Ga2O3 with an amorphous structure, O atom (neighbours Ga at 1.83 Å (which has 4 O), Ga at 1.87 Å (4 O), Ga at 1.91 Å (5 O); 3.2 Å from the defect) at an O vacancy (charge +2; the missing O was bonded to 3 Ga; nearest metals Ga at 1.8 Å, Ga at 2.1 Å, Ga at 2.4 Å, Ga at 2.8 Å and Ga at 3.3 Å) / HSE06 on r2SCAN geometries (remark: such values missed their lab check; a learned potential made the glass; the structure isn't a minimum in HSE06; includes a lasting rearrangement of the glass; the sign means little, as η is near 1) / C_Q (e²qQ/h) of ¹⁷O: 4.10 MHz / η_Q: 0.90
reaction BH3* + F* → BH2* + HF* on Rh(111) precovered with 11.9 F per nm², 1.01 nm² cell / harmonic transition-state theory on optB88-vdW//rev-vdW-DF2 (remark: the same calculation in rev-vdW-DF2 missed its lab check on clean surfaces' barriers; an adsorbed state may be short-lived; only an estimate, as no saddle converged) / log10(k_rev/s⁻¹) at 300 °C, per site at unit coverages: -8.7
reaction of adsorbed NH3 with adsorbed F to form adsorbed NH2 and adsorbed HF on the Al-terminated (10-11) facet of Ni2Al3 / harmonic transition-state theory on r2SCAN+rVV10//rev-vdW-DF2 (remark: the same calculation in rev-vdW-DF2 missed its lab check on barriers) / log10(k_rev/s⁻¹) at 300 °C, per site at unit coverages: 9.6
In–O bond-breaking reaction of In(OH)2(H2O)-OIn(OH)2(H2O) (In2O3 cluster model) in water with NH2OH as the O-nucleophile, 3 further explicit waters, etchant at 1 mol/L, an alternative to the lowest path found, a path on which the metal first binds the new group / ωB97M-V/SMD//B3LYP-D4 (remark: this method missed its lab check; the metal has fewer neighbors than in many solids, so may react far more easily than its film; the metal may hold too few waters; ωB97M-V's barriers on metals are below measured ones; forms with a further bridge, which can be much lower, were left out) / activation free energy at 25 °C (largest rise from the reactants or any earlier minimum): 43.7 kJ/mol